Simulation summary

hydroxylated (101) surface of α-cristobalite SiO2, 4.9 OH nm⁻², all single silanols, reaction O-H* + MoOCl4 → O-MoCl4(OH)* (addition across a double bond), 1.63 nm² cell by ωB97M-V//r²SCAN+rVV10 with a CCSD(T) cluster correction (remark: not checked against measurements; a higher saddle may lie on the way) → activation barrier from the adsorbed state 1.16 eV, overall barrier height, largest energy difference between any state and a later, higher one 1.16 eV